When a 2D sheet of rhombohedral WSTe [R3m] (2-layer slab) is calculated with vdW-DF (remark: doubtful), the electron affinity is 3.1 eV.
When the (001) surface of KNaTe [Pnma] (13.9 Å film) is calculated with LDA, the electron affinity is 2.0 eV.
We ran RPBE+D3 on a (11-20) slab of hexagonal KSr2AsI2 [P-6m2] (9.0-Å-thick slab) and found that its electron affinity is 2.2 eV.
When a (11-20) slab of rhombohedral K4ZnP2 [R-3m] (5.6-Å-thick slab) is calculated with r²SCAN, the electron affinity is 1.2 eV.